{"formula": "CaPtAuAl2", "sg": "P4/nmm", "case": "neutral Ca vacancy, 30-atom cell, from the pure elements", "xc": "r2SCAN+SOC", "remark": "doubtful: it includes the strain energy of another functional's geometry", "E_f [eV]": 3.33}
{"formula": "AlZr3C", "sg": "Cmcm", "case": "neutral interstitial C, 30-atom supercell, referenced to the pure elements", "xc": "DFT-HSE06", "remark": "doubtful: it includes the strain energy of another functional's geometry", "E_f [eV]": -0.21}
{"formula": "RhTeBr", "case": "neutral missing Te atom in a sheet, 36-atom supercell, referenced to the pure elements", "xc": "DFT-HSE06", "remark": "doubtful: it includes the strain energy of another functional's geometry", "E_f [eV]": 3.49}
{"formula": "Sn4S3Se4Te", "sg": "Pm", "case": "neutral missing S atom (site 1 of 3), 24-atom supercell, referenced to the pure elements", "xc": "rVV10", "E_f [eV]": 1.20}
{"formula": "Al2GeSiO7", "sg": "Cc", "case": "neutral missing O atom (site 4 of 7), 44-atom supercell, referenced to the pure elements", "xc": "MACE-MPA-0 (machine-learned potential)", "E_f [eV]": 5.23}
{"formula": "Cu3Pd4V", "sg": "Pmma", "case": "neutral antisite vanadium on the Pd sublattice (site 1 of 2), 32-atom supercell, referenced to the pure elements", "xc": "SevenNet-0 (machine-learned potential)", "E_f [eV]": 0.26}
{"formula": "AlGaZn3N4", "sg": "Cc", "case": "neutral antisite Zn on the Ga sublattice, 36-atom supercell, referenced to the pure elements", "xc": "DFT-HSE06", "remark": "doubtful: it includes the strain energy of another functional's geometry", "E_f [eV]": 2.33}
{"formula": "Pt4SSe2Te5", "sg": "P3m1", "case": "neutral missing Se atom (site 2 of 2), 36-atom supercell, referenced to the pure elements", "xc": "r2SCAN+rVV10", "E_f [eV]": 1.94}
{"formula": "ZnCo2Rh9", "sg": "P4/mmm", "case": "neutral O interstitial defect, 48-atom supercell, referenced to the pure elements", "xc": "DFT-PBEsol", "E_f [eV]": 0.84}
{"formula": "Sn3Ge4", "sg": "Cm", "case": "neutral missing Ge atom (site 4 of 8), tin-rich, 42 atoms/cell", "xc": "DFT-r2SCAN", "E_f [eV]": 2.07}
{"formula": "PtNiAgO4", "sg": "Imma", "case": "neutral missing Ag atom, 28-atom supercell, referenced to the pure elements", "xc": "DFT-HSE06", "remark": "doubtful: it includes the strain energy of another functional's geometry", "E_f [eV]": 1.65}
{"formula": "IrBa2O4", "sg": "P4/mmm", "case": "neutral missing O atom, 28-atom supercell, referenced to the pure elements", "xc": "MACE-MPA-0 (machine-learned potential)", "remark": "not the ground state", "E_f [eV]": 3.23}
{"formula": "Ca2TiRh4As3", "sg": "P-4m2", "case": "neutral Rh interstitial, 30-atom cell, from the pure elements", "xc": "DFT-PBEsol", "E_f [eV]": 1.44}
{"formula": "HfAgZn14", "sg": "Amm2", "case": "neutral Zn vacancy (next to 12 Zn), 32-atom cell, from the pure elements", "xc": "r2SCAN+D3(BJ)-ATM+SOC", "remark": "doubtful: it includes the strain energy of another functional's geometry", "E_f [eV]": 0.65}
{"formula": "K2P3", "sg": "Fmmm", "case": "neutral missing P atom (4-fold site), phosphorus-rich, 30 atoms/cell", "xc": "PET-OMat-S (machine-learned potential)", "E_f [eV]": 0.68}
{"formula": "Fe2CsS3", "sg": "C2/m", "case": "neutral missing Cs atom, 24-atom supercell, referenced to the pure elements", "xc": "DFT-PBEsol", "E_f [eV]": 2.96}
{"formula": "BeCdSSe", "sg": "P3m1", "case": "neutral Cd vacancy, 36-atom cell, from the pure elements", "xc": "mBEEF", "remark": "doubtful: it includes the strain energy of another functional's geometry", "E_f [eV]": 1.80}
{"formula": "SiAsS", "case": "neutral antisite As on the S sublattice in a sheet, 36-atom supercell, referenced to the pure elements", "xc": "DFT-PBEsol", "E_f [eV]": 2.05}
{"formula": "ZnCdLa2As2O2", "sg": "P-4m2", "case": "neutral missing Zn atom, 32-atom supercell, referenced to the pure elements", "xc": "DFT-PBEsol", "remark": "doubtful", "E_f [eV]": 1.17}
{"formula": "Ga2Au6Ca", "sg": "P-31m", "case": "neutral antisite Ca on the Ga sublattice, 27-atom supercell, referenced to the pure elements", "xc": "DFT-r2SCAN", "E_f [eV]": -0.83}
{"formula": "double perovskite NiMoBa2O6", "case": "neutral antisite Ni on the Mo sublattice, 40-atom supercell, referenced to the pure elements", "xc": "r2SCAN+rVV10", "remark": "not the ground state", "E_f [eV]": 8.66}
{"formula": "Ag5Pd6Mg", "sg": "C2/m", "case": "neutral missing Pd atom (next to 6 Ag, 2 Mg and 4 Pd), 36-atom supercell, referenced to the pure elements", "xc": "PET-MAD-S 1.6 (machine-learned potential)", "E_f [eV]": 1.01}
{"formula": "ZrTi4NbN6", "sg": "P3m1", "case": "neutral Nb vacancy, 48-atom cell, from the pure elements", "xc": "GAM", "remark": "doubtful: it includes the strain energy of another functional's geometry", "E_f [eV]": 0.38}
{"formula": "Ga6PAs4Sb", "sg": "Pm", "case": "neutral missing Ga atom (next to 2 As, 1 P and 1 Sb), 24-atom supercell, referenced to the pure elements", "xc": "SCAN", "remark": "doubtful: it includes the strain energy of another functional's geometry", "E_f [eV]": 2.73}